Simulation summary

[DFT (LDA)] tetragonal ScSiGeTaO8 (space group I-4m2) (remark: doubtful: it includes the strain energy of another functional's geometry): E_form = -2.99 eV/atom
[DFT-r2SCAN] triclinic CuSiF6 (space group P-1): E_form = -2.80 eV/atom
[DFT-PBEsol] orthorhombic Al2O3 (space group Pbcn): E_form = -3.06 eV/atom; vs measured: Al2O3 (corundum (α), R-3c): formation enthalpy = -399.09 kcal/mol (298 K)
[DFT-HSE06] orthorhombic La3YBi4 (space group Cmmm) (remark: doubtful: it includes the strain energy of another functional's geometry): E_form = -1.26 eV/atom